Simulation summary

compound	space group	case	theory	remark	result
Sc2NbSi2	P4/mbm	-	r²SCAN+SOC	-	DOS near E_F (about ±0.4 eV) 0.756 states/eV per atom
Ta2Nb5	R-3m	(10-11) slab, film 7.9 angstroms in thickness	HSE12s	-	calculated bandgap energy 0.00 eV
YSc5InN7	Cm	S substitutional on N (site 3 of 7), 1 of 28 replaced	DFT (r2SCAN)	-	a 10.30 Å; unit-cell edge length b 4.615 Å; lattice constant c 7.296 Å; ⟨d⟩ from the doped site to its 6 NNs 2.482 Å; volumetric strain based on volume per atom 1.780 %
Ca2NbNi3As4	C222	-	optB88-vdW	-	DOS near E_F (about ±0.4 eV) 0.501 states/eV per atom
Sr4NiO6	R-3c	Se substitutional on O, doped with 4.17% selenium	DFT (r2SCAN)	-	a 9.711 Å; lattice constant c 12.01 Å; ⟨d_NN⟩ at the dopant site 2.403 Å; volumetric strain based on volume per atom 3.718 %
HgAlBSnO6	R3	-	DFT (PBEsol)	-	isotropic shear modulus μ (Hill approximation) 20.37 GPa; VRH Young's modulus 56.06 GPa; max. Γ phonon freq. (computed cell) 1103 cm^-1; ν_H 0.376; polycrystalline longitudinal elastic wave velocity v_l 4.016 km/s; transverse sound velocity v_t of the polycrystalline aggregate 1.792 km/s
Sc4PAsBiSb	Imma	-	DFT (r2SCAN)	-	volume per atom 22.9 Å³ per atom
Sc3Ir2Co	P-3m1	Zr substituting for Sc (next to 1 Co and 7 Ir), 5.56% Zr	hybrid DFT (HSE06)	doubtful	total magnetization of the cell 3.566 Bohr magnetons
SnSi3CGe3	R3m	Ga substituting for Sn, 1 in 4	DFT (r2SCAN)	-	substitution energy 0.01 eV
CrIr5	Cmmm	(010) slab, film 5.7 angstroms in thickness	DFT (r2SCAN)	-	magnetic moment 0.22 μB per atom
La2Pd2Au3	C2/m	(001) slab, film 20.1 angstroms in thickness	hybrid DFT (HSE06)	doubtful: it includes the strain energy of another functional's geometry	surface formation energy 1.10 J m⁻²
Nb14WRh	Cmmm	neutral W on the Nb site (site 4 of 6), simulation box of 32 atoms	hybrid DFT (HSE06)	-	DOS near E_F (about ±0.4 eV) 0.865 states/eV per atom
Nb4AlC2As	P-6m2	(11-20) slab, film 8.0 angstroms in thickness	hybrid DFT (HSE06)	-	electron work function 3.75 eV
L21 ScCu2Ga	-	Hf substitutional on Sc, 1 of 8 replaced	r²SCAN+D3(BJ)	-	DOS near E_F (about ±0.4 eV) 0.287 states/eV per atom
Ta4Pt	I4/m	Pd substituting for Pt, 1 in 5	r²SCAN+rVV10	-	DOS near E_F (about ±0.4 eV) 0.721 states/eV per atom
CaAu3Sn3	P21/m	(010) surface, 9.4 Å film	vdW-DF2	-	electron work function 4.38 eV